{"formula": "SiC", "sg": "F-43m", "case": "uniaxial strain ε_zz, z ⊥ (100), ε_xx = ε_yy = ε_xy = 0", "xc": "DFT (r2SCAN)", "length of the most stretched Si–C bond at 15% tensile strain [Å]": 1.984, "length of the most stretched Si–C bond at 18% tensile strain [Å]": 2.005, "length of the most stretched Si–C bond at 21% tensile strain [Å]": 2.026, "length of the most stretched Si–C bond at 24% tensile strain [Å]": 2.048, "length of the most stretched Si–C bond at 27% tensile strain [Å]": 2.069, "length of the most stretched Si–C bond at 30% tensile strain [Å]": 2.091}